{"formula": "Co substituting for Al at the Σ3 (112)[1-10] symmetric tilt grain boundary in CsCl-type NiAl", "case": "2.49 solute atoms per nm²", "xc": "r²SCAN", "shortest Co–Ni interatomic distance [Å]": 2.44, "shortest Co–Al interatomic distance [Å]": 2.45, "expansion normal to the boundary relative to the clean boundary [Å]": -0.03, "moment on the Co solute atom [μ_B]": 1.89}
{"formula": "HfO2:Al,Ti (P21/c monoclinic), Al on 6.25% and Ti on 3.12% of cation sites, compensating vacancies on 1.56% of O sites", "case": "stress-free, one quasi-random Hf29Al2TiO63 cell", "xc": "r²SCAN", "remark": "not checked against measurements", "computed Eg (counting any defect levels) [eV]": 3.7}
{"formula": "reaction Ni(acac)2* + H* → Ni(acac)* + Hacac* on Si-terminated NiSi2(111)", "case": "Hacac: acetylacetone (enol), acac: acetylacetonate", "xc": "harmonic transition-state theory on r2SCAN+rVV10//rev-vdW-DF2", "remark": "the same calculation in rev-vdW-DF2 missed its lab check on barriers; the path may rise further; only an estimate, as no saddle converged", "lg(kf/s⁻¹) at 200 °C, site-normalised, unit coverages": -1.0, "lg(kf/s⁻¹) at 300 °C, site-normalised, unit coverages": 1.0, "lg(kf/s⁻¹) at 400 °C, site-normalised, unit coverages": 2.4, "log10(k_rev/s⁻¹) at 300 °C, per site at unit coverages": -5.1}
{"formula": "the reaction SiH3OH* → SiH3* + OH* on Ru(10-15)", "xc": "optB88-vdW//rev-vdW-DF2", "remark": "the same calculation in rev-vdW-DF2 missed its lab check; it probably has a faster way to split; only an estimate, as no saddle converged; a reactant or product has no intact minimum", "TS energy vs. gas-phase reactant [eV]": -1.50}
{"formula": "Ta2N", "sg": "P-31m", "case": "Au on Ta's site, rich limits set by the pure elements or spontaneous vacancies, ignoring other compounds", "xc": "optB86b-vdW on r2SCAN geometries", "remark": "not checked against measurements", "heat of solution of bulk gold at the Ta-rich limit [eV]": 3.32, "heat of solution of bulk gold at the N-rich limit [eV]": 1.78}
{"formula": "non-polar orthorhombic (Pbcn) ZrO2 with Sc on 12.5% of the cation sites and Ta on 12.5% of the cation sites", "case": "stress-free, one quasi-random Zr24Sc4Ta4O64 cell", "xc": "PBEsol", "remark": "not checked against measurements", "E − E_Pca2_1 [meV per formula unit]": 67.8}
{"formula": "amorphous TiO2 with 4.1 OH per 100 Å² of surface", "case": "reaction O-H* + HfCp2Me2 → O-Hf(C5H5)2Me* + CH4 (HfCp2Me2 = bis(cyclopentadienyl)dimethylhafnium), 1.46 nm² cell", "xc": "HSE06-D3(BJ)//r2SCAN+rVV10", "remark": "r2SCAN+rVV10 missed its lab check on barriers; one patch of a glass that a learned potential made", "surface reaction barrier starting from the adsorbed state [eV]": 0.41, "transition-state level, with the zero of energy at the separated reactants [eV]": -0.96}
{"formula": "gaseous MoO2H2", "case": "name: dihydridodioxomolybdenum", "xc": "ωB97X-D3(BJ)", "Hirshfeld atomic charge of Mo [e]": 0.85, "per-atom O Hirshfeld charge [e]": -0.31, "per-atom H Hirshfeld charge [e]": -0.11}
{"formula": "Mo(110) (clean surface)", "case": "reaction [C5H7O2]* + Mo(NtBu)2(NMe2)2 → NMe2* + [C5H7O2]Mo(NtBu)2(NMe2)* (Mo(NtBu)2(NMe2)2 = bis(tert-butylimido)bis(dimethylamido)molybdenum) at a full inhibitor layer of acetylacetone (enol) (bound by Hacac → C5H7O2* + ½ H2; 3.3 per nm²), 1.54 nm² cell, gas at 10 Pa", "xc": "transition-state theory on r2SCAN+rVV10", "remark": "not checked against measurements; from a constrained structure, not a true saddle; with estimated vibrations", "Arrhenius activation energy of the surface reaction starting from the adsorbed state at 250 °C [eV]": 4.29, "log10(A / s⁻¹) for the reaction from the adsorbed state at 250 °C": 9.5, "decadic logarithm of the rate coefficient in s⁻¹ for reaction out of the adsorbed state at 250 °C": -31.8, "log10 of the reactive sticking probability at 250 °C": -45.0}
{"formula": "dissociative electron ionisation of an isolated PCl2Br molecule giving neutral PCl2, Br⁺ and 2 outgoing electrons", "xc": "r2SCAN-D4//ωB97X-D3(BJ)", "remark": "not checked against measurements", "thermochemical threshold Eth(0 K) [eV]": 14.43}
{"formula": "InGaZnO4 in a low-density amorphous state at 5.24 g/cm³", "case": "O atom (bonded to 3 In at 2.12 to 2.15 Å), defect-free, quenched sample 8", "xc": "HSE06 on r2SCAN geometries", "remark": "such values missed their lab check; a learned potential made the glass; the sign means little, as η is near 1", "¹⁷O quadrupole coupling constant (C_Q) [MHz]": 2.35}
{"formula": "Al(C2H5)F2* decomposition to AlF2* + C2H5* on an Al-terminated γ-TiAl(110) slab", "xc": "rev-vdW-DF2", "remark": "this method missed its lab check; no saddle was found on the path", "maximum energy along the proposed reaction path, relative to the adsorbed reactant [eV]": 0.56, "apparent activation energy along the proposed path, relative to the reactant in the gas phase [eV]": -1.41}